{"formula": "reaction Ru(Me-amd)2(CO)2* → Ru(Me-amd)(CO)2* + Me-amd* on Ru(0001) precovered with 13.2 Al per nm²", "case": "1.59 nm² cell, Me-amd: N,N'-dimethylacetamidinate", "xc": "r2SCAN+rVV10//rev-vdW-DF2", "remark": "the same calculation in rev-vdW-DF2 missed its lab check on clean surfaces' barriers; the surface itself rearranges; the search may have missed a lower arrangement of the layer; the clean surface was searched harder than the layer; DFT didn't follow the whole path; it binds differently on the clean surface", "ΔETS relative to the clean surface (gas-phase reference for both) [eV]": 3.09}